{"compound": "a-(MgO)0.431(Al2O3)0.198(SiO2)0.371", "method": "r2SCAN+rVV10", "remark": "a learned potential made the glass", "Cahill-Watson-Pohl minimum thermal conductivity at T = 300 K [W/mK]": 1.3, "Cahill-Pohl minimum thermal conductivity at high temperature [W/mK]": 1.6, "longitudinal acoustic velocity [km s⁻¹]": 7.09, "shear wave speed [km s⁻¹]": 3.89}
{"compound": "an amorphous solid of 20.0% As, 80.0% Se by atoms", "method": "r2SCAN+rVV10", "remark": "a learned potential made the glass; its conductivities tend to be high", "Cahill-Watson-Pohl minimum thermal conductivity at T = 300 K [W/mK]": 0.23, "Cahill-Pohl minimum thermal conductivity at high temperature [W/mK]": 0.23, "longitudinal acoustic velocity [km s⁻¹]": 1.99, "shear wave speed [km s⁻¹]": 1.04}
{"compound": "a-Si62N7O7H24 (at.%, density 2.115 g/cm³)", "method": "r2SCAN+rVV10", "remark": "a learned potential made the glass; the alloy has partly unmixed", "Cahill-Watson-Pohl minimum thermal conductivity at T = 300 K [W/mK]": 1.1, "Cahill-Pohl minimum thermal conductivity at high temperature [W/mK]": 1.3, "longitudinal acoustic velocity [km s⁻¹]": 6.61, "shear wave speed [km s⁻¹]": 3.84}
{"compound": "a-SnO2–In2O3–ZnO (64.2 mol% SnO2, 21.2 mol% In2O3, 14.5 mol% ZnO)", "method": "r2SCAN+rVV10", "remark": "a learned potential made the glass", "Cahill-Watson-Pohl minimum thermal conductivity at T = 300 K [W/mK]": 0.94, "Cahill-Pohl minimum thermal conductivity at high temperature [W/mK]": 1.1, "longitudinal acoustic velocity [km s⁻¹]": 5.15, "shear wave speed [km s⁻¹]": 2.60}
{"compound": "amorphous Al76Mg24 oxide", "method": "r2SCAN+rVV10", "remark": "a learned potential made the glass", "Cahill-Watson-Pohl minimum thermal conductivity at T = 300 K [W/mK]": 1.4, "Cahill-Pohl minimum thermal conductivity at high temperature [W/mK]": 1.8, "longitudinal acoustic velocity [km s⁻¹]": 7.72, "shear wave speed [km s⁻¹]": 4.23}
{"compound": "a-In2O3–SnO2–Ga2O3 (44.4 mol% In2O3, 51.9 mol% SnO2, 3.7 mol% Ga2O3)", "method": "r2SCAN+rVV10", "remark": "a learned potential made the glass", "Cahill-Watson-Pohl minimum thermal conductivity at T = 300 K [W/mK]": 0.91, "Cahill-Pohl minimum thermal conductivity at high temperature [W/mK]": 1.0, "longitudinal acoustic velocity [km s⁻¹]": 5.08, "shear wave speed [km s⁻¹]": 2.55}
{"compound": "a-(SiO2)0.71(B2O3)0.148(Al2O3)0.142", "method": "r2SCAN+rVV10", "remark": "a learned potential made the glass; the cells have voids", "Cahill-Watson-Pohl minimum thermal conductivity at T = 300 K [W/mK]": 1.0, "Cahill-Pohl minimum thermal conductivity at high temperature [W/mK]": 1.1, "longitudinal acoustic velocity [km s⁻¹]": 5.60, "shear wave speed [km s⁻¹]": 3.26}
{"compound": "a-Ge9Sb29Te62 (at.%)", "method": "r2SCAN+rVV10", "remark": "a learned potential made the glass; its conductivities tend to be high", "Cahill-Watson-Pohl minimum thermal conductivity at T = 300 K [W/mK]": 0.23, "Cahill-Pohl minimum thermal conductivity at high temperature [W/mK]": 0.23, "longitudinal acoustic velocity [km s⁻¹]": 2.17, "shear wave speed [km s⁻¹]": 1.16}